one bromine atom introduced into the amorphous Ta2N structure, in one cell, at the most stable site, with nearby atoms Ta 2.61, Ta 2.63, Ta 2.71, Ta 2.75, Ta 2.76, N 2.89 Å away; r²SCAN (remark: a most stable site has a host atom moved to another place, and a lower one may have been missed; a learned potential made the glass); frequency of the lowest of three localized Br vibrations with the host held fixed: 118 cm^-1; ν2 of Br (fixed host, ν1 ≤ ν2 ≤ ν3): 186 cm^-1; ω_max of the three Br vibrational modes in the frozen-host approximation: 202 cm^-1